Rh6Zn5Sb in Immm, no. 71 / DFT-r2SCAN / interband part of Im ε(ω) at a photon energy of 3 eV: 12 / interband part of Im ε(ω) at a photon energy of 5 eV: 4.8
La2PdCu5 in Cmcm / DFT-r2SCAN / interband part of Im ε(ω) at a photon energy of 0.5 eV: 94 / interband part of Im ε(ω) at a photon energy of 0.75 eV: 58 / interband part of Im ε(ω) at a photon energy of 1 eV: 39 / interband part of Im ε(ω) at a photon energy of 1.25 eV: 28 / interband part of Im ε(ω) at a photon energy of 1.5 eV: 20 / interband part of Im ε(ω) at a photon energy of 2 eV: 13
BaCuAgSb2 in P4/nmm / r2SCAN+rVV10 / interband part of Im ε(ω) at a photon energy of 3 eV: 16 / interband part of Im ε(ω) at a photon energy of 5 eV: 6.9
Zr2Ni3AuAl2 in P3m1 / DFT-r2SCAN / interband part of Im ε(ω) at a photon energy of 0.5 eV: 23 / interband part of Im ε(ω) at a photon energy of 0.75 eV: 36 / interband part of Im ε(ω) at a photon energy of 1 eV: 30 / interband part of Im ε(ω) at a photon energy of 1.25 eV: 18 / interband part of Im ε(ω) at a photon energy of 1.5 eV: 14 / interband part of Im ε(ω) at a photon energy of 2 eV: 15
La3Rh2 in P-3m1, no. 164 / DFT-r2SCAN / interband part of Im ε(ω) at a photon energy of 3 eV: 16 / interband part of Im ε(ω) at a photon energy of 5 eV: 7.1
Dy4RhCd in F-43m, no. 216 / DFT-r2SCAN / interband part of Im ε(ω) at a photon energy of 3 eV: 13 / interband part of Im ε(ω) at a photon energy of 5 eV: 5.7
MgInTe2 in R-3m, no. 166 / r2SCAN+rVV10 / interband part of Im ε(ω) at a photon energy of 3 eV: 3.9 / interband part of Im ε(ω) at a photon energy of 5 eV: 9.8
Ti2MoRh9 in P4/mmm, no. 123 / DFT-r2SCAN / interband part of Im ε(ω) at a photon energy of 0.5 eV: 39 / interband part of Im ε(ω) at a photon energy of 0.75 eV: 45 / interband part of Im ε(ω) at a photon energy of 1 eV: 60 / interband part of Im ε(ω) at a photon energy of 1.25 eV: 49 / interband part of Im ε(ω) at a photon energy of 1.5 eV: 59 / interband part of Im ε(ω) at a photon energy of 2 eV: 49
Ba3Au2Bi4 in C2/m / r2SCAN+rVV10 / interband part of Im ε(ω) at a photon energy of 0.5 eV: 37 / interband part of Im ε(ω) at a photon energy of 0.75 eV: 16 / interband part of Im ε(ω) at a photon energy of 1 eV: 12 / interband part of Im ε(ω) at a photon energy of 1.25 eV: 13 / interband part of Im ε(ω) at a photon energy of 1.5 eV: 18 / interband part of Im ε(ω) at a photon energy of 2 eV: 17
Hf2ZrPd9 in P4/mmm, no. 123 / DFT-r2SCAN / interband part of Im ε(ω) at a photon energy of 0.5 eV: 2.3 / interband part of Im ε(ω) at a photon energy of 0.75 eV: 3.3 / interband part of Im ε(ω) at a photon energy of 1 eV: 9.2 / interband part of Im ε(ω) at a photon energy of 1.25 eV: 13 / interband part of Im ε(ω) at a photon energy of 1.5 eV: 16 / interband part of Im ε(ω) at a photon energy of 2 eV: 32
Ba2Pd3P in Pmm2, no. 25 / DFT-r2SCAN / interband part of Im ε(ω) at a photon energy of 0.5 eV: 29 / interband part of Im ε(ω) at a photon energy of 0.75 eV: 21 / interband part of Im ε(ω) at a photon energy of 1 eV: 21 / interband part of Im ε(ω) at a photon energy of 1.25 eV: 17 / interband part of Im ε(ω) at a photon energy of 1.5 eV: 11 / interband part of Im ε(ω) at a photon energy of 2 eV: 11
CoIrSe6 in P-1, no. 2 / DFT-r2SCAN / interband part of Im ε(ω) at a photon energy of 3 eV: 19 / interband part of Im ε(ω) at a photon energy of 5 eV: 7.2
Sc2B3C in Pmm2 / DFT-r2SCAN / interband part of Im ε(ω) at a photon energy of 0.5 eV: 30 / interband part of Im ε(ω) at a photon energy of 0.75 eV: 8.1 / interband part of Im ε(ω) at a photon energy of 1 eV: 5.6 / interband part of Im ε(ω) at a photon energy of 1.25 eV: 5.7 / interband part of Im ε(ω) at a photon energy of 1.5 eV: 6.7 / interband part of Im ε(ω) at a photon energy of 2 eV: 10
Zr4ZnO2 in Cmcm, no. 63 / DFT-r2SCAN / interband part of Im ε(ω) at a photon energy of 0.5 eV: 76 / interband part of Im ε(ω) at a photon energy of 0.75 eV: 49 / interband part of Im ε(ω) at a photon energy of 1 eV: 31 / interband part of Im ε(ω) at a photon energy of 1.25 eV: 26 / interband part of Im ε(ω) at a photon energy of 1.5 eV: 25 / interband part of Im ε(ω) at a photon energy of 2 eV: 19
Sc6Ru5In in Immm, no. 71 / DFT-r2SCAN / interband part of Im ε(ω) at a photon energy of 0.5 eV: 81 / interband part of Im ε(ω) at a photon energy of 0.75 eV: 71 / interband part of Im ε(ω) at a photon energy of 1 eV: 35 / interband part of Im ε(ω) at a photon energy of 1.25 eV: 21 / interband part of Im ε(ω) at a photon energy of 1.5 eV: 17 / interband part of Im ε(ω) at a photon energy of 2 eV: 14
Ag5As in Cm, no. 8 / DFT-r2SCAN / interband part of Im ε(ω) at a photon energy of 3 eV: 7.3 / interband part of Im ε(ω) at a photon energy of 5 eV: 4.7
Ca3Au2Bi3 in Cmcm, no. 63 / r2SCAN+rVV10 / interband part of Im ε(ω) at a photon energy of 0.5 eV: 23 / interband part of Im ε(ω) at a photon energy of 0.75 eV: 24 / interband part of Im ε(ω) at a photon energy of 1 eV: 17 / interband part of Im ε(ω) at a photon energy of 1.25 eV: 15 / interband part of Im ε(ω) at a photon energy of 1.5 eV: 14 / interband part of Im ε(ω) at a photon energy of 2 eV: 20
Hf2Ni3Sn2 in R3m, no. 160 / DFT-r2SCAN / interband part of Im ε(ω) at a photon energy of 3 eV: 13 / interband part of Im ε(ω) at a photon energy of 5 eV: 13
Sr2Pd4As3P in P-4m2 / DFT-r2SCAN / interband part of Im ε(ω) at a photon energy of 3 eV: 4.1 / interband part of Im ε(ω) at a photon energy of 5 eV: 6.1
ScTi2NbN4 in P2/m, no. 10 / DFT-r2SCAN / interband part of Im ε(ω) at a photon energy of 3 eV: 2.2 / interband part of Im ε(ω) at a photon energy of 5 eV: 6.2
Ba3Ag9In2 in Immm, no. 71 / DFT-r2SCAN / interband part of Im ε(ω) at a photon energy of 3 eV: 5.0 / interband part of Im ε(ω) at a photon energy of 5 eV: 4.0
HfTaGa in Ima2, no. 46 / DFT-r2SCAN / interband part of Im ε(ω) at a photon energy of 3 eV: 16 / interband part of Im ε(ω) at a photon energy of 5 eV: 8.7
CaIn5S8 in F-43m / r2SCAN+rVV10 / interband part of Im ε(ω) at a photon energy of 3 eV: 2.1 / interband part of Im ε(ω) at a photon energy of 5 eV: 6.2
CaRh2In2 in P4/mbm, no. 127 / DFT-r2SCAN / interband part of Im ε(ω) at a photon energy of 0.5 eV: 31 / interband part of Im ε(ω) at a photon energy of 0.75 eV: 26 / interband part of Im ε(ω) at a photon energy of 1 eV: 23 / interband part of Im ε(ω) at a photon energy of 1.25 eV: 19 / interband part of Im ε(ω) at a photon energy of 1.5 eV: 17 / interband part of Im ε(ω) at a photon energy of 2 eV: 14
AcRhPO in P4/nmm / DFT-r2SCAN / interband part of Im ε(ω) at a photon energy of 0.5 eV: 6.2 / interband part of Im ε(ω) at a photon energy of 0.75 eV: 8.2 / interband part of Im ε(ω) at a photon energy of 1 eV: 3.4 / interband part of Im ε(ω) at a photon energy of 1.25 eV: 2.6 / interband part of Im ε(ω) at a photon energy of 1.5 eV: 1.7 / interband part of Im ε(ω) at a photon energy of 2 eV: 5.5
Ti3Al in I4/mmm, no. 139 / DFT-r2SCAN / interband part of Im ε(ω) at a photon energy of 3 eV: 15 / interband part of Im ε(ω) at a photon energy of 5 eV: 6.8
Ni6GaAs in P4/mmm, no. 123 / DFT-r2SCAN / interband part of Im ε(ω) at a photon energy of 0.5 eV: 37 / interband part of Im ε(ω) at a photon energy of 0.75 eV: 49 / interband part of Im ε(ω) at a photon energy of 1 eV: 67 / interband part of Im ε(ω) at a photon energy of 1.25 eV: 69 / interband part of Im ε(ω) at a photon energy of 1.5 eV: 60 / interband part of Im ε(ω) at a photon energy of 2 eV: 27
Sc2Zn4Al3 in Cmce / DFT-r2SCAN / interband part of Im ε(ω) at a photon energy of 0.5 eV: 97 / interband part of Im ε(ω) at a photon energy of 0.75 eV: 50 / interband part of Im ε(ω) at a photon energy of 1 eV: 41 / interband part of Im ε(ω) at a photon energy of 1.25 eV: 33 / interband part of Im ε(ω) at a photon energy of 1.5 eV: 25 / interband part of Im ε(ω) at a photon energy of 2 eV: 23
La2Pd2GeBi in P-6m2, no. 187 / DFT-r2SCAN / interband part of Im ε(ω) at a photon energy of 0.5 eV: 30 / interband part of Im ε(ω) at a photon energy of 0.75 eV: 16 / interband part of Im ε(ω) at a photon energy of 1 eV: 24 / interband part of Im ε(ω) at a photon energy of 1.25 eV: 26 / interband part of Im ε(ω) at a photon energy of 1.5 eV: 27 / interband part of Im ε(ω) at a photon energy of 2 eV: 9.0
HfZr2B6 in P6/mmm, no. 191 / DFT-r2SCAN / interband part of Im ε(ω) at a photon energy of 3 eV: 14 / interband part of Im ε(ω) at a photon energy of 5 eV: 8.1
Sr3La3MgTe8 in R-3m / r2SCAN+rVV10 / interband part of Im ε(ω) at a photon energy of 0.5 eV: 0.11 / interband part of Im ε(ω) at a photon energy of 0.75 eV: 0.07 / interband part of Im ε(ω) at a photon energy of 1 eV: 0.67 / interband part of Im ε(ω) at a photon energy of 1.25 eV: 0.56 / interband part of Im ε(ω) at a photon energy of 1.5 eV: 1.0 / interband part of Im ε(ω) at a photon energy of 2 eV: 0.20
Pd2CuAg2 in C2/c, no. 15 / DFT-r2SCAN / interband part of Im ε(ω) at a photon energy of 0.5 eV: 31 / interband part of Im ε(ω) at a photon energy of 0.75 eV: 25 / interband part of Im ε(ω) at a photon energy of 1 eV: 23 / interband part of Im ε(ω) at a photon energy of 1.25 eV: 22 / interband part of Im ε(ω) at a photon energy of 1.5 eV: 20 / interband part of Im ε(ω) at a photon energy of 2 eV: 17